DFT results

substrate-free ZrO₂ film with a thickness of 6 cation layers, cut parallel to the (100) plane of the polar Pca21 crystal, beryllium substituted for zirconium in the outermost cation layer, 1 Be and 1 oxygen vacancy per 51 Å² (1×2) cell, bare surfaces, polar axis along c by PBEsol on r2SCAN+rVV10 geometries (remark: not checked against measurements) => solution energy (taking up wurtzite BeO and giving off monoclinic ZrO2) 0.250 eV per Be, change on doping in the vacuum-level step (face near the dopants minus far face) 0.06 eV
free-standing TiO₂ in the rutile structure (P42/mnm, (110) slab, thickness = 6 cation layers), 2×1, bare, 1 Be for Ti and 1 O vacancy per cell (38 Å²), dopants in the cation layer just beneath the outermost one by PBEsol on r2SCAN+rVV10 geometries (remark: not checked against measurements) => solution energy (taking up wurtzite BeO and giving off rutile TiO2) 2.085 eV per Be, change on doping in the vacuum-level step (face near the dopants minus far face) 0.07 eV